Calculated properties

We ran Boltzmann equation in PBEsol on KCu$_{2}$TaSe$_{4}$ in Ama2, #40 (temperature: 300) and found that its mean frequency-normalised phonon broadening at room temperature from Boltzmann transport with the PBEsol functional is 15.46 %.
When TiV2O4 in Fd-3m (temperature: 300) is calculated with Boltzmann equation in PBEsol, the mean frequency-normalised phonon broadening at room temperature from Boltzmann transport with the PBEsol functional is 6.09 % and the fraction of lattice thermal conductivity due to wave-like tunneling at room temperature from the Boltzmann transport equation with PBEsol is 24.38 %.